Calculated properties

1. Ga2Al4P2Sb3As in P1: PBEsol (remark: doubtful) orientationally averaged effective hole mass (harmonic average) 0.185 m₀
2. orthorhombic ordered Mg0.875Zn0.125S in Cmmm, Ag_Mg (site 1 of 4), 1 in 21: r2SCAN+rVV10 (remark: doubtful: it includes the strain energy of another functional's geometry) substitution energy E_sub 4.14 eV
3. trigonal ordered Cd0.5Zn0.5Se(11-20) surface in P3m1, 10.3 Å film: PBEsol surface energy 0.29 J/m²
4. cubic ZrSiO4 in F-43m: PBE unit cell dimension a 8.293 angstrom, density 2.135 g cm⁻³, mean NN distance 1.689 angstrom, separation of the closest pair of atoms 1.635 angstrom [measured: ZrSiO4 (zircon, I41/amd): density = 4.7 g/cm³ (298 K)]
5. hexagonal NaAuSe(11-20) surface in P63/mmc, 4.4 Å film: revPBE+D3 (remark: doubtful: it includes the strain energy of another functional's geometry) surface energy 0.73 J/m²
6. trigonal Cu2InScO4(11-20) surface in P-3m1, 4.9 Å film: r2SCAN valence band maximum below the vacuum level 4.30 eV
7. cubic ordered Si0.125Ge0.875 in P-43m: r2SCAN atomic volume 22.5 Å³/atom
8. monoclinic HfWO4(001) surface in P21/c, 7.7 Å film: PBE valence band maximum below the vacuum level 3.88 eV
9. tetragonal ordered TlIn0.5Ga0.5Se2 in I-42m: PBE density 6.563 g cm⁻³, mean NN distance 2.722 angstrom, unit cell dimension a 8.248 angstrom, unit cell dimension c 6.764 angstrom, mean bond length at the In site for 4-fold coordination 2.645 angstrom, mean bond length at the Ga site for 4-fold coordination 2.474 angstrom
10. orthorhombic ordered Zr0.5Ti0.5Si in Pmn21, Zr_i[0], 32-atom cell: PBEsol near-Fermi-level density of states (DOS, window half-width ≈ 0.4 eV) 0.426 states/eV per atom
11. hexagonal ordered Hf0.25Zr0.75 in P63/mmc: PBE (remark: doubtful: it includes the strain energy of another functional's geometry) ΔH_f -0.01 eV per atom
12. rhombohedral Ca2SiCO6 in R32: PBE+D3 alloy formation enthalpy from the R-3c parent compounds CaCO3 and CaSiO3 26.83 meV atom⁻¹
13. rhombohedral MgGeN2 in R3m: PET-MAD-S 1.6 (machine-learned potential) atomic volume 11.9 Å³/atom
14. tetragonal BiCuSeO in P4/nmm: PBEsol (remark: doubtful: it includes the strain energy of another functional's geometry) ΔH_f -0.68 eV per atom
15. W2MoTe4Se2, two-dimensional structure: WC valence band maximum below the vacuum level 4.94 eV
16. GeSb2Se2Te2, neutral Se vacancy (next to 3 Sb) in a sheet, 28-atom cell: LAK (remark: doubtful) valence band maximum below the vacuum level 5.90 eV
17. alpha-Ti in P63/mmc: AM05 near-Fermi-level density of states (DOS, window half-width ≈ 0.2 eV) 1.090 states/eV per atom, mean Fermi velocity ⟨v_F⟩ 2.715 10⁵ m/s
18. monoclinic InGa5N6 in Cm, O_N (site 1 of 6), 1 in 18: PBE+D3 (remark: doubtful: it includes the strain energy of another functional's geometry) substitution energy E_sub -1.48 eV
19. orthorhombic MoP2 in Cmc21: PBEsol ΔH_f -0.63 eV per atom
20. cubic Ba2ZrSnO6 in Fm-3m, V_Sn[0], 40-atom cell: PBEsol (remark: doubtful: the moment doesn't fit the electron count, so bands are partly filled on this k-mesh) M_tot per cell 3.333 μ_B, largest on-site spin moment 0.400 μ_B
21. inverse Heusler Mn2CoSi in F-43m, neutral Mn vacancy (next to 4 Mn and 4 Si), 32-atom cell: PBE (remark: doubtful) mean outward NN displacement Δr around the defect -0.092 angstrom, largest displacement of a host atom 0.095 angstrom
22. hexagonal MoSeTe in P-6m2, Sb_Se, 1 in 8: PBE+D3(BJ) unit cell dimension a 3.407 angstrom, unit cell dimension c 12.95 angstrom, average of the 3 shortest interatomic distances from the doping site 2.734 angstrom, relative change in volume per atom -0.134 %
23. cubic YB6 in Pm-3m, La_Y, 1 in 8: r2SCAN (remark: doubtful: it includes the strain energy of another functional's geometry) substitution energy E_sub -1.11 eV
24. tetragonal PbSnTe2(110) surface in P4/mmm, 16.2 Å film: HSE06@PBE calculated bandgap 0.69 eV